Simulation summary

Formula	Case	Method	Remark	Energy of the transition state less that on the clean surface, both relative to the gas [eV]
the reaction AlI3* → AlI2* + I* on Al-terminated Al3Ti(110) precovered with 8.6 CH3 per nm²	1.4 nm² cell	r²SCAN+rVV10//rev-vdW-DF2	the same calculation in rev-vdW-DF2 missed its lab check on clean surfaces' barriers; the layer has a lower arrangement that the search missed; the layer is metastable; only an estimate, as no saddle converged; it binds differently on the clean surface	4.53
dissociation of adsorbed CH3CH(CH3)OH into adsorbed CH3CH(CH2)OH and H on the Ru(0001) surface precovered with 1.9 MeCp ligands per nm²	cell cross-section 1.59 nm^2	RPBE//rev-vdW-DF2	the clean surface's cell may differ in width	0.55
reaction Rh(acac)(cod)* → Rh(CH3C(O)CHC(CH2)O)(cod)* + H* on Rh(211) precovered with 5.6 CH3 per nm²	1.78 nm² cell, acac: acetylacetonate, cod: 1,5-cyclooctadiene	optB88-vdW//rev-vdW-DF2	the same calculation in rev-vdW-DF2 missed its lab check on clean surfaces' barriers; the clean surface was searched harder than the layer; it binds differently on the clean surface	2.80
the reaction Si3H8* → SiH3SiHSiH3* + H* on Ni-terminated δ-Ni2Si(100) (axes b < a < c) precovered with 13.4 Si per nm²	1.05 nm² cell	rev-vdW-DF2	this method missed its lab check on clean surfaces' barriers; it binds differently on the clean surface	2.84